DFT results

rhombohedral YSc₃O₆ (yttrium scandium oxide) in R3̄, rhombohedral | HSE | calculated smallest direct gap 5.961 eV | median energy of the optical transitions 10.19 eV
trigonal BaVSbO₆ in P312, trigonal | PET-OMAD-S (machine-learned potential) (remark: without LO-TO splitting) | highest zone-center phonon frequency 670 cm-1
hexagonal Os₂B₃ (osmium boride) in P6₃/mmc, hexagonal | r²SCAN+rVV10 | formation energy -0.27 eV/atom
monoclinic Hf₂NbSe₆ (hafnium niobium selenide) in C2/m, monoclinic | TM (remark: doubtful: it includes the strain energy of another functional's geometry) | formation energy -1.17 eV/atom